Simulation summary

r²SCAN+D3(BJ) gives Nb5Se2 in I4/mmm a unit cell dimension a of 3.348 Å and a unit-cell parameter c of 23.29 Å.

AM05 gives the (100) surface of NaLaTiO4 in P4/nmm (5.6 Å film) (remark: doubtful: it includes the strain energy of another functional's geometry) a surface energy γ of 0.98 J m⁻².

r2SCAN meta-GGA gives C4CrMo5N6Ta4 in Cm, no. 8 (middle pair) a shortest Cr···Cr pair distance d_min of 4.049 Å.

HSE06 hybrid DFT predicts that Cd_Co in Co3Si in P63/mmc, no. 194 (1 in 18) has an average DOS within approximately ±0.4 eV of the Fermi level of 0.427 states/eV per atom.

PET-OMat-S (machine-learned potential) predicts that KLi2LuSb2 in C2/m, no. 12 has a G_VRH of 18.25 GPa, a Young's modulus (Voigt–Reuss–Hill average) of 43.99 GPa, a Voigt-Reuss-Hill Poisson ratio ν_VRH of 0.205, a longitudinal wave velocity of the polycrystalline aggregate of 3.192 km/s, a polycrystalline transverse sound velocity of 1.945 km/s and a θ_D^el of 213.1 K.

r2SCAN meta-GGA gives a (100) slab of P4Pd2Sr in I4/mmm, no. 139 (13.8 Å film) a work function of 4.27 eV.

PBEsol+SOC gives ordered Sn0.5Ge0.5 in C2/m, no. 12 (remark: doubtful) a mean magnitude of the group velocity on the Fermi surface of 8.597 10⁵ m/s.

TM gives CoGa2Ti in Cmcm, no. 63 an average DOS within approximately ±0.2 eV of the Fermi level of 0.546 states/eV per atom.

DFT (PBEsol) gives GaIn2La3 in P-3m1, no. 164 an average DOS within approximately ±0.2 eV of the Fermi level of 0.607 states/eV per atom, a G_VRH of 23.08 GPa, a Young's modulus (Voigt–Reuss–Hill average) of 60.76 GPa, an elastic tensor component C11 of 96.36 GPa, an elastic tensor component C12 of 39.77 GPa and an elastic tensor component C13 of 27.85 GPa.

DFT-LDA gives a (110) slab of cotunnite (Cl2Pb) in Pnma, no. 62 (7.2 Å film) an E_vac − E_VBM of 6.76 eV.

M11 gives O2SeYb2 in P-3m1, no. 164 a median photon energy of the optical transitions of 12.80 eV.

r²SCAN+rVV10 predicts that Li3PdGa2Al3 in P-62m has an average DOS within approximately ±0.4 eV of the Fermi level of 0.277 states/eV per atom.

r²SCAN+SOC gives a (100) slab of ordered PtGe0.5Sn0.5 in Pmmn, no. 59 (4.0 Å film) (remark: doubtful: it includes the strain energy of another functional's geometry) a surface energy γ of 0.85 J m⁻².

HSE12s+SOC predicts that the (100) surface of CaPdPtGe2 in I-4m2 (6.4 Å film) has a work function of 3.97 eV.

rVV10 gives Pt substituting for Pd in PdSe2 in P21/c (1 in 12) a unit cell dimension a of 4.256 Å, a unit-cell parameter b of 5.866 Å, a unit-cell parameter c of 6.013 Å, an average distance from the dopant site to its 4 nearest neighbors of 2.495 Å and a volume change per atom of 0.296 %.

r²SCAN+SOC gives a (10-10) slab of GaIn2Mg6 in P-62m, no. 189 (6.9 Å film) a computed bandgap of 0.00 eV.

r2SCAN meta-GGA gives the (0001) surface of Cu3Si in P63/mmc (10.2 Å film) a mean NN distance of 2.524 Å, a z_max − z_min of the slab's atomic positions of 8.344 Å and a minimum atomic pair distance r_min of 2.508 Å.

r2SCAN meta-GGA gives Ti_Ga in WZ AsGa (1 in 24) a net spin magnetic moment per cell of 1 μB and a maximum local spin moment of 0.809 μB.

r2SCAN meta-GGA predicts that Ag substituting for Fe in Co2FeSi in Fm-3m (1 in 8) has an average DOS within approximately ±0.4 eV of the Fermi level of 0.230 states/eV per atom, a spin polarization near E_F of 40.57 %, a net spin magnetic moment per cell of 41 μB and a maximum local spin moment of 3.075 μB.

HISS gives neutral Sn_Te (site 2 of 2) in S3Se3Sn4Te2 in Pm, no. 6 (24-atom cell) an average DOS within approximately ±0.4 eV of the Fermi level of 0.165 states/eV per atom.

HSE06 hybrid DFT gives a (001) film of Co2Pt (about 11 Å thick, with Rh for the outermost Co) (remark: doubtful) an average DOS within approximately ±0.2 eV of the Fermi level of 0.357 states/eV per atom and a spin polarization near E_F of -40.67 %.

DFT (PBEsol) predicts that Pb5SrTe6 in P-31m, no. 162 has a polycrystalline transverse sound velocity of 1.605 km/s and a θ_D^el of 164.2 K.

DFT-LDA gives Nb5Te4 in I4/m (remark: doubtful: it includes the strain energy of another functional's geometry) an E_f of -0.35 eV per atom.

DD-r²SCANH gives Ir_Pd in O6Pd2Zr in P-31m, no. 162 (1 in 6) (remark: doubtful: the run may have ended in a false, metastable or unconverged electronic or spin state) a computed widest band gap in the vicinity of the Fermi level of 0.644 eV, a computed energy of the lowest unoccupied state relative to the highest occupied state of 0.000 eV and a maximum local spin moment of 0.655 μB.